At the r²SCAN level, the Ba-Pd compound Ba₃Pd₈ (P-4m2) shows a mass per unit volume of 8.56 g/cc, a cohesion energy of 4.03 eV/atom and an electronic DOS g(E_F) of 0.539 per eV per atom.

According to r²SCAN, Ti₄VHTe₄ (I4/m) has a mass per unit volume of 6.37 g/cc, a cohesion energy of 4.21 eV/atom and an electronic DOS g(E_F) of 0.572 per eV per atom.

According to r²SCAN, potassium uranium oxide (K₄UO₅) (P-1) has a mass per unit volume of 4.39 g/cc, an energy above the convex hull of competing phases of -42 meV per atom and a cohesion energy of 4.78 eV/atom.

At the rev-vdW-DF2 level, SnGeS₂ (P2₁/m) shows a mass per unit volume of 4.71 g/cc.

According to r²SCAN, antifluorite potassium oxide has a mass per unit volume of 2.43 g/cc, an energy above the convex hull of competing phases of -194 meV per atom and a cohesion energy of 2.68 eV/atom. In experiments on it, the density is 2.32 g/cm³ (cubic, 293 K, listed as specific gravity) and the cohesive energy is 189.2 kcal/mol, or 2.735 eV per atom (atomization energy per formula unit).

At the r²SCAN level, strontium gold oxide (SrAu₂O₂) (I4₁/amd) shows a mass per unit volume of 9.73 g/cc, an energy above the convex hull of competing phases of 158 meV per atom and a cohesion energy of 4.10 eV/atom.

According to r2SCAN+rVV10, the Sc-Mg-Au compound ScMgAu₂ (Fm-3m) has a mass per unit volume of 10.60 g/cc, a cohesion energy of 4.18 eV/atom and an electronic DOS g(E_F) of 0.457 per eV per atom.

At the r²SCAN level, YTiSi (P4/nmm) shows a mass per unit volume of 4.41 g/cc, an energy above the convex hull of competing phases of -36 meV per atom, a cohesion energy of 5.23 eV/atom and an electronic DOS g(E_F) of 0.40 per eV per atom.